| formula | symmetry | case | functional | remark | result |
|---|---|---|---|---|---|
| CNb2 | P-3m1 | - | PW91 | - | density of states within about 0.2 eV of the Fermi level 0.478 states/eV per atom; mean Fermi velocity 3.087 10⁵ m/s |
| AgAs2 | Pnnm | - | DFT-LDA | - | density of states within about 0.2 eV of the Fermi level 0.257 states/eV per atom |
| ordered TiS₁.₅Se₀.₅ | P3m1 | biaxial ε_∥ = +0.75%, (0001) plane | DFT-LDA | doubtful | density of states within about 0.2 eV of the Fermi level 0.210 states/eV per atom |
| niobium vanadium carbide NbVC | P3m1 | - | GGA-PBEsol | - | density of states within about 0.2 eV of the Fermi level 0.593 states/eV per atom |
| full-Heusler AlFeCo₂ | - | ε_[001] = +0.5%, uniaxial | PBE+rVV10L | doubtful | density of states within about 0.2 eV of the Fermi level 0.255 states/eV per atom; spin polarisation near the Fermi level 69.44 % |
| ordered Hf₀.₅Zr₀.₅ | P6̄m2 | - | GGA-PBEsol | - | density of states within about 0.2 eV of the Fermi level 0.906 states/eV per atom; mean Fermi velocity 3.046 10⁵ m/s |
| Au₃In intermetallic | P3̄m1 | - | GGA-PBEsol | doubtful | density of states within about 0.2 eV of the Fermi level 0.304 states/eV per atom |
| InCu₂ intermetallic | P3̄m1 | - | r²SCAN | - | density of states within about 0.2 eV of the Fermi level 0.296 states/eV per atom |
| titanium carbide TiC | P6₃/mmc | - | GGA-PBEsol | - | density of states within about 0.2 eV of the Fermi level 0.121 states/eV per atom |
| Ti₂La₂O₅Te | P4/mmm | - | SCAN | - | density of states within about 0.2 eV of the Fermi level 0.401 states/eV per atom |
| B2 AlPd | - | - | GGA-PBE | - | density of states within about 0.2 eV of the Fermi level 0.326 states/eV per atom; mean Fermi velocity 9.713 10⁵ m/s; shear modulus (Hill average) 50.83 GPa; Young's modulus (Hill average) 137.4 GPa; elastic constant C11 188.6 GPa; elastic constant C12 137.7 GPa |
| CoCuIn₂ intermetallic | P6̄m2 | at p = 3 GPa | GGA-PBEsol | - | density of states within about 0.2 eV of the Fermi level 0.682 states/eV per atom; spin polarisation near the Fermi level -26.16 %; largest spin moment on one atom 0.767 μB |
| FePtNi₆ intermetallic | P4/mmm | - | GGA-PBE | - | density of states within about 0.2 eV of the Fermi level 1.192 states/eV per atom; spin polarisation near the Fermi level -65.04 %; largest spin moment on one atom 2.840 μB |
| NbWSe₃Te | P3m1 | +3% (0001) biaxial strain, out-of-plane dimension fixed | rev-vdW-DF2 | - | density of states within about 0.2 eV of the Fermi level 0.529 states/eV per atom; mean in-plane stress, positive in tension 5.060 GPa |
| NbSbBr | P6̄m2 | - | DFT-LDA | - | density of states within about 0.2 eV of the Fermi level 0.692 states/eV per atom |
| Hf₂S₂SeTe | P3m1 | in the Mo₂S₂SeTe lattice | r²SCAN | - | density of states within about 0.2 eV of the Fermi level 0.569 states/eV per atom |
| Nb₂HfCN₂ | P3m1 | biaxial ε_∥ = -1.5%, (0001) plane | GGA-PBE | - | density of states within about 0.2 eV of the Fermi level 0.401 states/eV per atom |
| FeB-type NiY | - | - | r²SCAN+rVV10 | - | density of states within about 0.2 eV of the Fermi level 0.694 states/eV per atom |
| AuCuAl₄ intermetallic | I422 | ε_[001] = +2%, uniaxial | r²SCAN | - | density of states within about 0.2 eV of the Fermi level 0.334 states/eV per atom |
| alpha-Ti | P6₃/mmc | - | GGA-PBE | - | density of states within about 0.2 eV of the Fermi level 1.038 states/eV per atom; mean Fermi velocity 2.810 10⁵ m/s |
| IrCoAl₂ intermetallic | P4/mmm | ε_[110] = -2%, uniaxial | rSCAN | - | density of states within about 0.2 eV of the Fermi level 0.227 states/eV per atom; mean Fermi velocity 6.092 10⁵ m/s; spin polarisation near the Fermi level 45.56 %; largest spin moment on one atom 0.555 μB |
| NbTaCN | Pm | +2% (001) biaxial strain, out-of-plane dimension fixed | GGA-PBEsol | - | density of states within about 0.2 eV of the Fermi level 0.565 states/eV per atom; energy relative to the unstrained cell 21.48 meV/atom; mean in-plane stress, positive in tension 15.17 GPa |
| TiZrN2 | P-6m2 | +1% biaxial strain in the (10-10) plane | revTPSS | - | density of states within about 0.2 eV of the Fermi level 0.274 states/eV per atom; mean Fermi velocity 5.375 10⁵ m/s |
| Hf2CoPd3Si4 | C222 | - | DFT-LDA | doubtful: the smearing may have much effect on the result | density of states within about 0.2 eV of the Fermi level 0.631 states/eV per atom; largest spin moment on one atom 0.001 μB |